{"formula": "InCa₂Sb", "sg": "Amm2", "xc": "DFT-LDA", "K0 [GPa]": 45}
{"formula": "TaZrCl₆", "sg": "Fm3̄m", "xc": "DFT (PBE)", "K0 [GPa]": 58}
{"formula": "W₄Ta₂CN₅", "sg": "P3m1", "xc": "PET-OMat-S (machine-learned potential)", "K0 [GPa]": 354}
{"formula": "gold(I) sulfate", "sg": "Fddd", "xc": "PBE+D3(BJ)", "K0 [GPa]": 42}
{"formula": "ordered Hf₀.₅Ti₀.₅N", "sg": "P6̄m2", "xc": "PET-MAD-S 1.6 (machine-learned potential)", "K0 [GPa]": 234}
{"formula": "Y₃GaN₄", "sg": "P4̄3m", "xc": "r2SCAN meta-GGA", "K0 [GPa]": 126}
{"formula": "TiSiO4", "sg": "F222", "xc": "SevenNet-0+D3(BJ) (machine-learned potential)", "K0 [GPa]": 73}
{"formula": "Mg₂AsBr", "sg": "R3m", "xc": "vdW-DF", "K0 [GPa]": 27}
{"formula": "ordered InP₀.₅Sb₀.₅", "sg": "P3m1", "xc": "DFT (PBEsol)", "K0 [GPa]": 51}
{"formula": "antimony", "sg": "Pm3̄m", "xc": "DFT (PBEsol)", "K0 [GPa]": 64, "lab value": "Sb (R-3m): bulk modulus = 38.3 GPa (298 K, isothermal)"}
{"formula": "ordered Ba₀.₅Ca₀.₅SnO₃", "sg": "P4/mmm", "xc": "rigid-ion Morse (force field)", "K0 [GPa]": 156}
{"formula": "half-Heusler PtTiGe", "sg": "F4̄3m", "xc": "DFT (PBE)", "K0 [GPa]": 152}